First-principles data

Within r2SCAN+SOC, the point defect Ca<sub>Rh</sub><sup>×</sup> in rhombohedral Ca<sub>2</sub>RhIn<sub>3</sub> [R-3m, rhombohedral] (24-atom cell, from the pure elements) (remark: doubtful: the cell, or its vacuum, may be too small for this result) is found to have a formation enthalpy of 0.82 eV.

The point defect Ru<sub>Al</sub><sup>×</sup> in tetragonal TiRu<sub>3</sub>Al<sub>2</sub> [P4/mmm, tetragonal] (24-atom cell, from the pure elements) was studied in optB86b-vdW (remark: doubtful: it includes the strain energy of another functional's geometry), where its formation enthalpy equals 2.14 eV.

The point defect Ca<sub>Mg</sub><sup>×</sup> in hexagonal Ca<sub>5</sub>Mg [P-62m, hexagonal] (36-atom cell, Ca-rich) was studied in r2SCAN meta-GGA, where its formation enthalpy equals 0.19 eV.

Within r2SCAN meta-GGA, the point defect V<sub>Si</sub><sup>×</sup> in orthorhombic Sc<sub>2</sub>AlSi<sub>2</sub> [Immm, orthorhombic] (40-atom cell, from the pure elements) is found to have a formation enthalpy of 1.94 eV.

Within TM, the point defect O<sub>i</sub><sup>×</sup> in monoclinic MgNb<sub>2</sub>O<sub>6</sub> [P2<sub>1</sub>/c, monoclinic] (36-atom cell, from the pure elements) (remark: doubtful: it includes the strain energy of another functional's geometry) is found to have a formation enthalpy of 1.38 eV.

A neutral Ga vacancy in NaIn2GaI4 [P2/m] (32-atom cell, from the pure elements) was studied in vdW-DF-C09 (remark: doubtful: it includes the strain energy of another functional's geometry), where its formation enthalpy equals 0.91 eV.

The point defect V<sub>In</sub><sup>×</sup> (site 2 of 8) in trigonal In<sub>8</sub>Se<sub>7</sub>S [P3m1, trigonal] (48-atom cell, from the pure elements) was studied in rVV10, where its formation enthalpy equals 2.32 eV.

Within r2SCAN meta-GGA, a neutral Au-on-Pd antisite in Pd6AuIn8 [R-3] (30-atom cell, from the pure elements) is found to have a formation enthalpy of 0.58 eV.

Within HSE06 hybrid DFT, the point defect V<sub>K</sub><sup>×</sup> in monoclinic K<sub>2</sub>Y<sub>4</sub>Cu<sub>4</sub>Se<sub>9</sub> [C2/m, monoclinic] (38-atom cell, from the pure elements) (remark: doubtful: it includes the strain energy of another functional's geometry) is found to have a formation enthalpy of 3.31 eV.

The point defect V<sub>Au</sub><sup>×</sup> in rhombohedral NiAuCu<sub>2</sub>Zn<sub>4</sub> [R-3m, rhombohedral] (32-atom cell, from the pure elements) was studied in r2SCAN meta-GGA, where its formation enthalpy equals 0.70 eV.

The point defect V<sub>Ge</sub><sup>×</sup> in trigonal Sn<sub>2</sub>GeSe<sub>3</sub> [P3m1, trigonal] (24-atom cell, from the pure elements) was studied in DFT (PBEsol) (remark: doubtful), where its formation enthalpy equals 0.45 eV.

Within MS-PBEl, a neutral Zn-on-In antisite in Mg5ZnIn2 [C2/m] (32-atom cell, from the pure elements) (remark: doubtful: it includes the strain energy of another functional's geometry) is found to have a formation enthalpy of 0.21 eV.

Within DFT-LDA, the point defect Ti<sub>Al</sub><sup>×</sup> in hexagonal Ti<sub>3</sub>Co<sub>2</sub>Al<sub>3</sub> [P-62m, hexagonal] (24-atom cell, from the pure elements) (remark: doubtful: it includes the strain energy of another functional's geometry) is found to have a formation enthalpy of 1.40 eV.

Within DFT-LDA, the point defect C<sub>i</sub><sup>×</sup> in tetragonal MgSc<sub>2</sub>Ge<sub>2</sub> [P4/mbm, tetragonal] (30-atom cell, from the pure elements) (remark: doubtful: it includes the strain energy of another functional's geometry) is found to have a formation enthalpy of 0.40 eV.

Within MACE-MPA-0+D3(BJ) (machine-learned potential), the point defect Se<sub>Te</sub><sup>×</sup> (site 4 of 4) in trigonal MgZn<sub>5</sub>Se<sub>2</sub>Te<sub>4</sub> [P3m1, trigonal] (36-atom cell, from the pure elements) is found to have a formation enthalpy of -0.56 eV.

Within vdW-DF-cx, a neutral Cd-on-Te antisite (next to 4 Hg) in CdHg4Te5 [I-4] (30-atom cell, from the pure elements) (remark: doubtful: it includes the strain energy of another functional's geometry) is found to have a formation enthalpy of 2.48 eV.

A neutral Nb interstitial in Nb2VWC3 [R3m] (28-atom cell, from the pure elements) was studied in WC (remark: doubtful: it includes the strain energy of another functional's geometry), where its formation enthalpy equals 4.00 eV.

Within WC, a neutral Cu-on-Zn antisite (next to 10 Cu and 4 Zn) in Cu4Zn3 [I4/mmm] (35-atom cell, Zn-rich) (remark: doubtful: it includes the strain energy of another functional's geometry) is found to have a formation enthalpy of 0.58 eV.

The point defect V<sub>O</sub><sup>×</sup> (2-fold site) in orthorhombic EuSeO<sub>3</sub>Cl [Pnma, orthorhombic] (24-atom cell, from the pure elements) was studied in r2SCAN meta-GGA, where its formation enthalpy equals 1.67 eV.

The point defect Sn<sub>Ge</sub><sup>×</sup> in tetragonal La<sub>2</sub>SnGe<sub>2</sub> [P4/mbm, tetragonal] (30-atom cell, from the pure elements) was studied in r2SCAN meta-GGA, where its formation enthalpy equals 0.37 eV.

The point defect N<sub>i</sub><sup>×</sup> in tetragonal VNi<sub>2</sub>Al<sub>3</sub> [P4/mmm, tetragonal] (24-atom cell, from the pure elements) was studied in HSE06 hybrid DFT (remark: doubtful: it includes the strain energy of another functional's geometry), where its formation enthalpy equals -1.44 eV.

Within optB88-vdW, a neutral S-on-W antisite in WMoS2Te2 [P-3m1] (48-atom cell, from the pure elements) (remark: doubtful: it includes the strain energy of another functional's geometry) is found to have a formation enthalpy of 5.39 eV.

The point defect Mo<sub>Ir</sub><sup>×</sup> in hexagonal Mo<sub>2</sub>Ir<sub>3</sub>Rh<sub>3</sub> [P-6m2, hexagonal] (24-atom cell, from the pure elements) was studied in PET-OMAD-S (machine-learned potential), where its formation enthalpy equals 0.34 eV.

The point defect Ag<sub>Au</sub><sup>×</sup> in tetragonal HfAuAg [P4/nmm, tetragonal] (24-atom cell, from the pure elements) was studied in optB88-vdW (remark: doubtful: it includes the strain energy of another functional's geometry), where its formation enthalpy equals 0.80 eV.

Within DFT (PBEsol), a neutral Sn-on-Zr antisite in ZrCuSn [P31m] (27-atom cell, from the pure elements) is found to have a formation enthalpy of 1.62 eV.

The point defect V<sub>Co</sub><sup>×</sup> (14-fold site) in orthorhombic Fe<sub>4</sub>Co<sub>3</sub>Ni [Pmmm, orthorhombic] (32-atom cell, from the pure elements) was studied in N12 (remark: doubtful: it includes the strain energy of another functional's geometry), where its formation enthalpy equals 1.90 eV.

Within PET-MAD-S 1.6 (machine-learned potential), the point defect V<sub>C</sub><sup>×</sup> (next to 1 Nb, 4 Ta and 1 Ti) in tetragonal TiTa<sub>2</sub>NbC<sub>4</sub> [P4/mmm, tetragonal] (32-atom cell, from the pure elements) is found to have a formation enthalpy of 0.91 eV.

A neutral Mn-on-Y antisite in YMn2B2 [I4/mmm] (25-atom cell, from the pure elements) was studied in HSE06 hybrid DFT (remark: doubtful: it includes the strain energy of another functional's geometry), where its formation enthalpy equals 2.15 eV.

The point defect Pd<sub>i</sub><sup>×</sup> in tetragonal PtPdSn<sub>4</sub> [P4/mmm, tetragonal] (24-atom cell, from the pure elements) was studied in r2SCAN meta-GGA, where its formation enthalpy equals 0.63 eV.

Within r2SCAN meta-GGA, the point defect V<sub>Zn</sub><sup>×</sup> (site 6 of 8) in rhombohedral Zn<sub>8</sub>SSe<sub>7</sub> [R3m, rhombohedral] (48-atom cell, from the pure elements) is found to have a formation enthalpy of 3.79 eV.

A neutral Ca interstitial in Ca5P3H [P63/mcm] (36-atom cell, from the pure elements) was studied in DFT-LDA (remark: doubtful: it includes the strain energy of another functional's geometry), where its formation enthalpy equals 2.07 eV.

A neutral Zn vacancy in SrCa2Zn2Si2 [R-3m] (28-atom cell, from the pure elements) was studied in HSE06 hybrid DFT (remark: doubtful: it includes the strain energy of another functional's geometry), where its formation enthalpy equals 1.62 eV.